DFT results

* Mo$_2$WSi$_6$ (010) surface (space group Fmmm, orthorhombic), 7.8 Å film: DFT (PBEsol) surface energy γ 2.64 J m⁻²
* PbClI (100) surface (space group P4/nmm, tetragonal), 14.2 Å film: PET-MAD-S 1.6 (machine-learned potential) surface energy γ 0.05 J m⁻²
* CsIF (110) surface (space group I4/mmm, tetragonal), 9.3 Å film: DFT (r2SCAN) surface energy γ 0.08 J m⁻²
* CoPTe (001) surface (space group P2$_1$3, cubic), 5.8 Å film: DFT (r2SCAN) surface energy γ 0.81 J m⁻²
* Cu4MnTe4 (space group I-42m), (001) surface, 5.9 Å film: PET-OMat-S (machine-learned potential) surface energy γ 0.46 J m⁻²
* CsNaPtAs2 (space group Cmcm), (100) surface, 10.2 Å film: DFT (PBEsol) surface energy γ 0.37 J m⁻²
* MoWGe$_2$Si$_2$ (110) surface (space group P4/mmm, tetragonal), 6.9 Å film: hybrid DFT (HSE06) (remark: doubtful: it includes the strain energy of another functional's geometry) surface energy γ 2.32 J m⁻²
* PtIr$_3$ (100) surface (space group I4/mmm, tetragonal), 3.8 Å film: hybrid DFT (HSE06) (remark: doubtful: it includes the strain energy of another functional's geometry) surface energy γ 2.87 J m⁻²
* Ba2CN2I2 (space group C2/m), (010) surface, 7.1 Å film: DFT (PBEsol) surface energy γ 0.27 J m⁻²
* Nb$_2$Ti (101) surface (space group I4/mmm, tetragonal), 12.4 Å film: hybrid DFT (HSE06) (remark: doubtful: it includes the strain energy of another functional's geometry) surface energy γ 1.98 J m⁻²
* Rh$_4$WMg$_3$ (100) surface (space group I4/mmm, tetragonal), 10.9 Å film: MACE-MPA-0 (machine-learned potential) surface energy γ 1.58 J m⁻²
* CoTi$_6$Se$_2$ (10-10) surface (space group P-62m, hexagonal), 17.8 Å film: SevenNet-l3i5 (machine-learned potential) surface energy γ 0.80 J m⁻²
* IrFe$_2$ (110) surface (space group C2/m, monoclinic), 5.3 Å film: hybrid DFT (HSE06) (remark: doubtful: it includes the strain energy of another functional's geometry) surface energy γ 2.44 J m⁻²
* Al$_4$Y$_5$La (101) surface (space group P4/mmm, tetragonal), 10.5 Å film: r2SCAN+rVV10 surface energy γ 1.40 J m⁻²
* MgK$_2$H$_3$F (100) surface (space group Immm, orthorhombic), 9.9 Å film: PET-MAD-S 1.6 (machine-learned potential) surface energy γ 0.43 J m⁻²
* ZnCdMgTe$_3$ (010) surface (space group Cm, monoclinic), 8.9 Å film: PET-OMat-S (machine-learned potential) surface energy γ 0.23 J m⁻²